Calculated properties

| Crystal | Space group | System | Method | Remark | Result |
|---|---|---|---|---|---|
| Si0.5Ge0.5(100) p(2×2) buckled-dimer surface with 8.2 Cl atoms nm⁻² adsorbed on the initially clean surface | - | removal of one surface atom as SiCl4(g), 1.23 nm² surface cell | RPBE//r2SCAN+rVV10 | not checked against measurements; a rebuilt layer, which a real surface needn't reach; an upper bound; one random arrangement of the alloy | removal energy at the easiest site found, with any ligands taken from the surface 1.35 eV |
| amorphous ternary oxide containing indium and gallium in a mole ratio of 1 to 2 | - | O atom (neighbours Ga at 1.88 Å (which has 4 O), Ga at 1.93 Å (4 O), In at 2.12 Å (6 O); 2.1 Å from the defect) at an O vacancy (charge +2; the missing O was bonded to 3 In and 1 Ga; nearest metals Ga at 2.3 Å, In at 2.3 Å, In at 2.4 Å, In at 2.7 Å and Ga at 2.9 Å) | LAK with a full core hole on r2SCAN geometries | such values missed their lab check; a learned potential made the glass | chemical shift of the O K absorption edge onset vs. the same atom with the defect absent -0.31 eV; E_centroid(with defect) − E_centroid(without defect) for the same atom's O K-edge absorption -0.29 eV |
| Zr_Pt defect in a free-standing 1T-PtSe2 monolayer | - | - | HSE | - | favored charge state with the Fermi energy at the gap centre 0.00 e; only stable charge state 0.00 e |
| cubic nickel | Fm-3m | freestanding 0.59-nm-diameter nanowire oriented along the [100] direction, 9-atom repeat unit | GGA-PBEsol | - | mean relative bond-length change Δd/d0 on relaxing the ideal bulk-truncated structure -2.6 %; maximum wire width measured from nucleus to nucleus 4.6 Å |
| amorphous ternary oxide containing gallium and zinc in a mole ratio of 1 to 5 | - | O atom (neighbours Ga at 1.89 Å (which has 4 O), Zn at 1.94 Å (4 O), Zn at 2.05 Å (4 O), Zn at 2.16 Å (4 O); 2.61 Å from the defect) at interstitial H (charge -1; as H on metal; nearest metals Zn at 1.7 Å, Zn at 2.0 Å, Zn at 2.4 Å, Zn at 2.5 Å and Zn at 2.9 Å) | HSE06 ΔSCF on r2SCAN geometries | not checked against measurements; a learned potential made the glass; usually not the lowest form at this charge; without the cell's charged background, about 0.2 eV higher per unit of positive charge | core-electron binding energy shift ΔCEBE of O 1s from the O mean in the defect-free film -0.17 eV |
| non-crystalline In–Ga–Zn oxide with [In]:[Ga]:[Zn] = 1:4:1 | - | Ga atom (bonded to 4 O; 3.98 Å from the defect) at an O vacancy holding one H (charge +1; as H on metal; the missing O was bonded to 1 In and 2 Ga; nearest metals Ga at 2.0 Å, In at 2.1 Å, Ga at 2.2 Å, Ga at 3.1 Å and In at 3.6 Å) | r²SCAN | such values missed their lab check; a learned potential made the glass | ⁷¹Ga quadrupolar coupling constant C_Q -9.5 MHz; electric field gradient asymmetry parameter 0.06 |
| protonolysis reaction Sn(CH3)I3(g) + HI(g) → SnI4(g) + CH4(g) | - | - | CCSD(T)//ωB97X-D3(BJ) | the same calculation in ωB97M-V missed its lab check on activation energies; its basis overbinds saddles with such heavy atoms, so the barrier is probably too low | enthalpic barrier at 298 K from infinitely separated reactants along the singlet reaction path 145.0 kJ/mol |
| MoO2(acac)2/O3 thermal ALD process for Mo on Mo(111) | - | doses: 10 Pa for 2 s then 100 Pa for 10 s, with 5 s purges, acac: acetylacetonate | a mean-field microkinetic model on RPBE//rev-vdW-DF2 (worse than guessing on published processes) | this model missed its lab check; the precursor already loosens a ligand as it lands; the model has no sink for the precursor's carbon, so any that stays limits growth; saturation is unsure, as dense layers rebuild the surface; no growth of Mo, with solid C favoured; that may be false, as this functional puts deposition too far uphill | net number of Mo atoms deposited per unit area per cycle at 100 °C 0.00 atoms/nm²; net number of Mo atoms deposited per unit area per cycle at 200 °C 0.00 atoms/nm²; net number of Mo atoms deposited per unit area per cycle at 300 °C 0.00 atoms/nm² |
| hexagonal WSe2 (2H, P63/mmc) with 6.25% Te occupancy of the Se site (2.0×10²¹ Te atoms/cm³) | - | neutral dopants periodically arranged in the layered bulk, cell fixed to the undoped r2SCAN+rVV10 one, spin-orbit interaction omitted | TASK on r2SCAN+rVV10 geometries | not checked against measurements | number of free carriers per dopant atom in the host bands 0.00 |
| dissociation of adsorbed N2 into 2 adsorbed N atoms on Ir(100) | - | - | harmonic transition-state theory on rev-vdW-DF2 | this method missed its lab check on barriers | lg(k_fwd/s⁻¹) at 200 °C 0.0; lg(k_fwd/s⁻¹) at 300 °C 2.0; lg(k_fwd/s⁻¹) at 400 °C 3.4; log10 of the site-normalized backward rate constant in s⁻¹ at unit coverages, 300 °C 4.4; reactive sticking coefficient at 300 °C (log10) -7.6 |
| AlSb (F-43m) with Sn on 6.25% of the Al sites (1.1×10²¹ cm⁻³) | - | periodic array of neutral dopants, at the undoped r2SCAN+rVV10 lattice, no spin-orbit coupling | HSE06 on r2SCAN geometries | not checked against measurements; its carriers are neither clearly free nor bound; the conduction band edge is ill-defined | change in energy on doping of the lowest minority-spin level arising from the splitting of the conduction band edge -0.207 eV; spectral weight carried by the lowest level split from the bottom of the conduction band, for minority spin 52 %; ΔE on doping, 2nd-lowest split CBM level (minority spin) 0.081 eV; share of the conduction-band-edge spectral weight in its second-lowest split component (minority spin) 45 % |
| tetragonal BaTiO3 | P4mm | interstitial W | DD-RSH-CAM | the perfect host is probably unstable at 0 K; the guest may have taken a host atom's site; this charge state isn't settled | nearest-neighbour W–O distance, charge state +2 1.96 Å; nearest-neighbour W–O distance, charge state 0 2.08 Å |
| Zn2SnO4 | P4122 | F on O's site, on the 8d site with 3 Zn + 1 Sn neighbours at a mean 2.04 Å | DD-RSH-CAM | - | nearest-neighbour F–Sn distance, charge state +1 2.11 Å; off-center distance of the F dopant, charge state +1 0.12 Å |
| non-crystalline In–Ga–Zn oxide with [In]:[Ga]:[Zn] = 2:1:3 | - | O atom (bonded to 2 In and 2 Zn; 3.68 Å from the defect) at interstitial H (charge +1; as a hydroxyl; nearest metals In at 2.6 Å, Ga at 2.6 Å, In at 2.7 Å, In at 3.1 Å and In at 3.2 Å) | HSE06 on r2SCAN geometries | such values missed their lab check; a learned potential made the glass; includes a lasting rearrangement of the glass | nuclear quadrupole coupling constant C_Q of ¹⁷O 1.87 MHz |
| h-BN | P63/mmc | Si on B's site, at the measured lattice, charge 0, spin 1/2, about C3v symmetry, nucleus: N with 3 B at 1.45 Å, 3.08 Å from the atom with the most spin | r2SCAN on HSE06 geometries | - | CQ(¹⁴N) -0.17 MHz; integrated spin magnetization in the atom's Voronoi volume 0.086 electrons |
| α-cristobalite SiO2(101) with 4.9 single silanols per nm² | - | band of the C-C stretch of CH2 bonded to two C (mixed with the rock of CH2 bonded to two C; the 2nd highest in wavenumber of 4 such; one mode per cell) at the reacting site after the step O-H* + Ir(EtCp)(cod) → O-Ir(cod)* + EtCpH (cod = 1,5-cyclooctadiene), 1.6 nm² cell | GGA-PBEsol | another conformer than in r2SCAN+rVV10; the product may have lower forms | average bond length for the stretching mode 1.526 Å |
| clean GaAs(110) | - | C atom (bonded to H and 2 O) of intact adsorbed HCOOH, adsorbed at an areal density of 0.74/nm² | r2SCAN on r2SCAN+rVV10 geometries | less sure, as electrons probably drifted into a level that the hole pulls down | Bader charge on C in the core-hole state, including the charge of the hole 0.45 e; adsorbate's uptake of Bader electrons in response to core ionisation (overstates the charge transfer) 0.72 |
| cubic ruthenium | Fm-3m | (111) equi-biaxial tensile straining with free Poisson relaxation perpendicular to the plane | r²SCAN | run without spin, though a magnetic state lies lower at the highest stress; past the first instability in r2SCAN | energy relative to the unstrained crystal at 4% in-plane biaxial strain 89.0 meV atom⁻¹; energy relative to the unstrained crystal at 6% in-plane biaxial strain 187.9 meV atom⁻¹; energy relative to the unstrained crystal at 8% in-plane biaxial strain 311.5 meV atom⁻¹; energy relative to the unstrained crystal at 10% in-plane biaxial strain 453.1 meV atom⁻¹; energy relative to the unstrained crystal at 12% in-plane biaxial strain 606.4 meV atom⁻¹; energy relative to the unstrained crystal at 14% in-plane biaxial strain 764.7 meV atom⁻¹ |
| amorphous ternary oxide containing indium and gallium in a mole ratio of 2 to 1 | - | In atom (with a share of the trapped electrons; neighbours O at 2.13, 2.19, 2.21 and 2.39 Å; nearest metal Ga at 2.86 Å; 1.9 Å from the defect) at an O vacancy (charge 0; the missing O was bonded to 2 In and 1 Ga; nearest metals Ga at 1.6 Å, In at 1.9 Å, In at 2.6 Å, Ga at 3.1 Å and In at 3.6 Å) | LAK ΔSCF on r2SCAN geometries | not checked against measurements; a learned potential made the glass | core-electron binding energy shift ΔCEBE of In 3d from the In mean in the defect-free film -0.14 eV |
| amorphous ternary oxide containing gallium and zinc in a mole ratio of 2 to 1 | - | O atom (bonded to 1 Ga and 3 Zn at 1.87 to 2.05 Å), quenched structure 4, no defects | r2SCAN with semicore states | such values missed their lab check; a learned potential made the glass; the sign means little, as η is near 1 | nuclear quadrupole coupling constant C_Q of ¹⁷O 1.78 MHz |
| cubic gold | Fm-3m | Ti diffusion via vacancies, occupying the Au lattice site, associated with a missing Au atom | PBEsol on r2SCAN geometries | the same calculation in r2SCAN missed its lab check on differences between solutes; sensitive to the numerical settings; a moment differs between the k-meshes | Q with thermal equilibrium vacancies 1.93 eV; diffusion activation energy at constant vacancy concentration 1.27 eV |
| amorphous ternary oxide containing indium and gallium in a mole ratio of 1 to 5 | - | O atom (bonded to 3 Ga at 1.82 to 1.99 Å), quenched structure 8, no defects | r2SCAN with semicore states | such values missed their lab check; a learned potential made the glass | nuclear quadrupole coupling constant C_Q of ¹⁷O 5.00 MHz |
| Ga2O3 with an amorphous structure | - | O atom (bonded to 3 Ga; 2.23 Å from the defect) at interstitial H (charge -1; as H on metal; nearest metals Ga at 1.7 Å, Ga at 1.8 Å, Ga at 2.6 Å, Ga at 2.9 Å and Ga at 3.2 Å) | r²SCAN | not checked against measurements; a learned potential made the glass; usually not the lowest form at this charge; without the cell's charged background, about 0.2 eV higher per unit of positive charge; with the core hole its sign may differ | ΔEB(O 1s, initial state) with respect to the pristine-film O average 0.09 eV; initial-state oxygen 1s core-electron binding energy minus that of the same atom without the defect -0.82 eV |
| diamond-cubic germanium | - | complex formed by a substitutional C atom and interstitial H, at the measured lattice, charge 0, C3v symmetry, atom: the defect's H, with 1 C as neighbours | r²SCAN | - | largest eigenvalue of the on-site force-constant matrix (all other atoms held fixed) 24.7 eV/Å²; self-force constant along the middle principal axis with the rest of the lattice frozen 3.09 eV/Å²; lowest eigenvalue of the single-atom Hessian (all other atoms frozen) 3.09 eV/Å²; harmonic ZPE(H) − ZPE(D) 78 meV |